Cs2RbAuF6 (Fm-3m)
functional: r2SCAN shifted to the HSE06 gap
zero-frequency electronic refractive index: 1.59
ε∞: 2.52
n(589 nm): 1.62
Abbe number: 17
threshold energy for direct absorption of 1 per micrometer: 3.11 eV
theoretical absorption onset relative to the band gap: 0.00 eV

UO2(NO3)2·6H2O (Cmc21)
functional: r2SCAN+rVV10 shifted to the HSE06 gap
zero-frequency electronic refractive index: 1.61
ε∞: 2.59
n(589 nm): 1.63
long-wavelength birefringence: 0.081
589 nm birefringence: 0.092
Abbe number: 42
expt.: refractive index 1.4967 (orthorhombic, at 589 nm, single value listed)

monoclinic O7SrV2Zn (P21/c)
functional: r2SCAN shifted to the HSE06 gap
zero-frequency electronic refractive index: 2.01
ε∞: 4.06
n(589 nm): 2.07
long-wavelength birefringence: 0.142
589 nm birefringence: 0.154
Abbe number: 24

orthorhombic Mg2Mn3O8 (Pmn21)
functional: r2SCAN+U shifted to the HSE06 gap
zero-frequency electronic refractive index: 2.23
ε∞: 4.99
n(589 nm): 2.34
long-wavelength birefringence: 0.207
589 nm birefringence: 0.236
Abbe number: 16